First-principles data

With PBEsol ΔSCF on r2SCAN+rVV10 geometries, we obtain for a Ga atom (in C2H6Ga; bonded to 2 C, and to 2 F of the surface) of reacted GaMe3 (split into C2H6Ga (on Al and F) and CH3 (on Al)) on AlN(0001) slab with three F adatoms per four first-layer Al atoms (at a coverage of 1.00/nm²) (remark: not checked against measurements; the slab has an unscreened polarization field; other products may be lower) a Ga 2p3/2 BE shift vs. Ga with 3 C neighbors in gaseous Me3Ga of 1.19 eV. Calculations on the reaction BHF* → BF* + H* on Ir(100) with r2SCAN+rVV10//rev-vdW-DF2 (remark: not checked against measurements) yield a reaction energy with each species adsorbed separately of -1.91 eV. With hybrid DFT (HSE06), we obtain for Mnᵢ in α-AlF₃ in R3̄c (remark: a lower state may be missing; less sure for a partly filled d or f shell; the host's gap may be too narrow; the guest may have taken a host atom's site; this method missed its lab check) a transition level (+1/-1) above Ev of 8.70 eV and a transition level (+1/-1) below Ec of 1.85 eV. Calculations on NiGe in Pnma (MnP-type structure, axes b < a < c, in shear on (101) along [010], other stresses relaxed) with DFT (r2SCAN) (remark: the structure may change to another form before the highest stress) yield a length of the most stretched Ni–Ni bond at 11.4% shear strain of 3.276 Å, a length of the most stretched Ni–Ni bond at 12.2% shear strain of 3.353 Å, a length of the most stretched Ni–Ni bond at 14% shear strain of 3.452 Å, a length of the most stretched Ni–Ni bond at 17.5% shear strain of 3.599 Å, a length of the most stretched Ni–Ni bond at 19.9% shear strain of 3.689 Å and a length of the most stretched Ni–Ni bond at 20.6% shear strain of 3.715 Å. Calculations on Hf_Ga point defect close to the interface of amorphous Al₂O₃ on amorphous InGaZnO₄ (layer: amorphous InGaZnO₄, distance from interface 2: 0.4 Å, bonded atoms: 5 O) with hybrid DFT (HSE06) (remark: one site in one model) yield a net spin moment, q = +1 of 0.00 μB, a d(Hf–O), shortest bond of the Hf atom, q = +1 of 1.977 Å and an intrinsic atomic orbital (IAO) partial charge of Hf in charge state +1 of 1.57 e. Calculations on Y on Hf's site next to interstitial Li in monoclinic HfO2 in P21/c (charge -1, spin 1/2, about C1 symmetry, nucleus: Hf with 7 O at 2.06 to 2.27 Å and 1 Li at 2.44 Å, with the most spin) with hybrid DFT (HSE06) (remark: this charge is never the stable one) yield a local spin population from Voronoi analysis of 0.283 electrons, a PAW-sphere s spin population of the atom of 0.002 electrons, a p-orbital spin population in the atom's PAW sphere of 0.004 electrons and a d-orbital spin population in the atom's PAW sphere of 0.240 electrons. Calculations on the gas-phase dissociation BMe2(OPh) → BMe2 + OPh with ωB97M-V//ωB97X-D3(BJ) (remark: not checked against measurements) yield a bond cleavage energy at 0 K of 5.10 eV. With r2SCAN on HSE06 geometries, we obtain for the (F_O–La_Hf) defect complex in hafnon (HfO₄Si) (charge -1, spin 1/2, about Cs symmetry, nucleus: La with 7 O at 2.31 to 2.46 Å and 1 F at 2.42 Å, part of the defect, 4.18 Å from the atom with the most spin) (remark: this charge is never the stable one; the isotropic part lacks core polarization) a ¹³⁹La isotropic hyperfine coupling constant of 0.18 MHz and a ¹³⁹La dipolar hyperfine term A_dip (A∥ = A_iso + 2A_dip) of 0.05 MHz. With DFT (r2SCAN), we obtain for the (V_Ge–Fᵢ) defect complex in Ge (spin-polarized, total moment 2 μB at charge state -1 and 1 μB at charge state -2) (remark: the spin is unsure; a lower electronic state was found; from an extrapolated curve; such values missed their lab check) a structural relaxation energy of the q = -2 state from the atomic positions of the q = -1 state of 0.11 eV and a S (q = -2, from the q = -1 geometry) of 12. With binary-encounter-Bethe (BEB) theory on G0W0 levels//ωB97X-D3(BJ), we obtain for gaseous Fe(CO)4(NCMe) (name: (acetonitrile)tetracarbonyliron) (remark: not checked against measurements) an electron-impact total ionization cross section (TICS) at 50 eV of 20.4 Å², an electron-impact total ionization cross section (TICS) at 70 eV of 22.6 Å², an electron-impact total ionization cross section (TICS) at 100 eV of 23.1 Å², an electron-impact total ionization cross section (TICS) at 200 eV of 19.9 Å², an electron-impact total ionization cross section (TICS) at 500 eV of 12.6 Å² and an electron-impact total ionization cross section (TICS) at 1000 eV of 7.87 Å². Calculations on an O atom (bonded to 2 In and 2 Zn; 3.81 Å from the defect) at an O vacancy with one H 2.1 Å away (charge -1; as H on metal; the missing O was bonded to 2 In and 2 Zn; the metals nearest to the vacant site are Zn at 1.7 Å, In at 2.0 Å, Zn at 2.3 Å, In at 2.6 Å and Zn at 2.6 Å) in amorphous In-Zn-O with In:Zn = 1:3 with HSE06 on r2SCAN geometries (remark: such values missed their lab check; a learned potential made the glass; it may ionize in a larger cell; metals trap two of the electrons, and in HSE06 such forms are almost never as stable as charge +1) yield a C_Q (e²qQ/h) of ¹⁷O of 2.19 MHz. Calculations on the aqueous wet-etch step in which water, with help from H₃PO₄, breaks the Si-O bond of the low-k OSG model Si(CH₃)F₂-OSiH₃ (3 extra explicit H2O, [etchant] = 1 M, associative pathway) with LC-ωPBE-D3(BJ)/SMD//B3LYP-D4 (remark: this method missed its lab check; in ωB97M-V/SMD it lies below a neighboring minimum, so is no barrier from that side) yield a G_rel of the 2nd TS (H transfer, 25 °C, reference: reactants at infinite separation) of 53.2 kJ/mol. Calculations on Sc in place of one W atom 2.2 Å below the W(110) surface with rev-vdW-DF2 (remark: this method missed its lab check on pure metals) yield a substitutional energy of Sc at the W site (μ_Sc and μ_W from the pure solids) of 0.04 eV and an energy of segregation from the corresponding site 4.4 Å deep to this site (negative if favorable) of 0.06 eV. Calculations on the reaction O-SnBr3* + NH3 → O-SnBr2(NH2)* + HBr (co-reactant's ligand exchange; following O-H* + SnBr4 → O-SnBr3* + HBr; the grafted Sn is bonded to one O of the surface) on α-cristobalite SiO₂(101) with a single-silanol density of 4.9 nm⁻² (periodic cell with a 1.63 nm² cross section) with HSE06-D3(BJ)//r2SCAN+rVV10 with a ωB97M-V cluster correction (remark: r2SCAN+rVV10 missed its lab check on barriers) yield a reaction barrier with respect to the adsorbed initial state of 1.64 eV, an E(TS) − E(separated reactants) of 0.43 eV, a reverse activation energy relative to the adsorbed products of 0.07 eV and an overall energy barrier including desorption (largest rise from any state to a subsequent one) of 1.95 eV. With PBEsol on HSE06 geometries, we obtain for Ga on Sn's site next to Sb on Sn's site in rutile SnO2 in P42/mnm (charge +1, spin 1/2, about Cs symmetry, nucleus: Sn with 6 O at 2.05 to 2.09 Å, 4.72 Å from the atom with the most spin, mean of 2 alike) (remark: the isotropic part lacks core polarization) an isotropic component of the tin-119 hyperfine tensor of 35.0 MHz and an anisotropic part (A∥ − a)/2 of the ¹¹⁹Sn hyperfine interaction of -0.14 MHz. With rev-vdW-DF2 with HSE06 band edges, we obtain for interstitial Au in Ga7AlAs8 in F-43m (an ordered alloy, with the pure elements as reservoirs) (remark: a lower state may be missing; not checked against measurements) an E_form (EF at midgap) of 2.45 eV and a q minimizing the formation energy E_f(q) at EF = Eg/2 above the VBM of 1 e.